[PBEsol] Mg-Ti co-doped wurtzite AlN with 8.33% Mg and 8.33% Ti on the cation sites, (0001) film, -1% biaxial strain, one Al40Mg4Ti4N48 SQS, lowest-barrier unconstrained switching path found, 48 f.u. (remark: not checked against measurements): transition-state energy for polarization switching, relative to the initial polar state = 81.2 meV per formula unit
[r2SCAN] Te_P-doped InAlP2 (P-4m2) at 3.12% site fraction, 6.8×10²⁰ Te/cm³, ordered alloy supercell, periodic charge-neutral doping, pristine r2SCAN lattice constants, SOC not included (remark: not checked against measurements): free-electron density normalized to the dopant density (n/N_dop) = 1
[LAK on r2SCAN geometries] amorphous In-Ga-Zn-O (In:Ga:Zn = 3:1:1), O atom (bonded to 3 In at 2.10 to 2.15 Å), pristine, quenched model 8 (remark: such values missed their lab check; a learned potential made the glass): ¹⁷O C_Q = 3.00 MHz
[LDA + Kubo-Greenwood on PBEsol geometries] TiSi2 (space group No. 70), W randomly substituted for Ti, 6.2 defects per 100 lattice sites, i.e. 19% of the Ti sublattice, static lattice, directionally averaged (remark: the extrapolation to zero broadening is over 20% unsure): ρ_res = 35.5 μΩ cm, concentration-normalised residual resistivity of the defects = 5.7 μΩ cm per % of sites
[r2SCAN] a-GaZnO (Ga:Zn = 2:1), O atom (bonded to 1 Ga and 2 Zn; 3.86 Å from the defect) at an O vacancy holding two H (charge +2; as one H on metal and a hydroxyl; the missing O was bonded to 2 Ga and 1 Zn; nearest metals Ga at 1.8 Å, Ga at 1.9 Å, Zn at 3.2 Å, Ga at 3.4 Å and Ga at 3.5 Å) (remark: such values missed their lab check; a learned potential made the glass): ¹⁷O C_Q = -4.23 MHz, ηQ = 0.85
[HSE06 on r2SCAN geometries] amorphous In-Ga-Zn oxide (In:Ga:Zn = 5:1:3), In atom (with a share of the trapped electrons; neighbours O at 2.11, 2.34, 2.43 and 2.64 Å; nearest metal In at 2.97 Å; 1.62 Å from the defect) at an O vacancy holding one H (charge -1; as H on metal; the missing O was bonded to 3 In and 1 Zn; nearest metals In at 1.6 Å, In at 2.0 Å, Zn at 2.1 Å, In at 2.7 Å and In at 3.4 Å) (remark: such values missed their lab check, which had only other elements; a learned potential made the glass; it may ionize in a larger cell; metals trap two of the electrons, and in HSE06 such forms are almost never as stable as charge +1): C_Q (e²qQ/h) of ¹¹⁵In = -372 MHz, ηQ = 0.49
[r2SCAN on HSE06 geometries] diamond cubic Si (space group No. 227), N_Si-Se_Si, charge 0, spin 1/2, about C3v symmetry, nucleus: Si with 1 N at 1.83 Å and 3 Si at 2.36 to 2.43 Å, 4.62 Å from the atom with the most spin, mean of 3 alike (remark: the cell is far too small for this state; sensitive to the k-mesh; rough, as it's sensitive to the k-mesh; the isotropic part lacks core polarization): isotropic ²⁹Si hyperfine parameter A_iso = -6.27 MHz, ²⁹Si dipolar hyperfine coupling T (A∥ = a_iso + 2T) = -1.27 MHz
[a mean-field microkinetic model on r2SCAN+rVV10//rev-vdW-DF2 (worse than guessing on published processes)] thermal W ALD on a W(110) surface with Cp2WH2 as precursor and N2O as co-reactant, doses: 10 Pa for 2 s then 100 Pa for 10 s, with 5 s purges (remark: this model missed its lab check; the precursor already loosens a ligand as it lands; the model has no sink for the precursor's carbon, so any that stays limits growth; saturation is unsure, as dense layers rebuild the surface; self-limited growth): net W atom uptake per ALD cycle at 400 °C = 1.8 atoms/nm²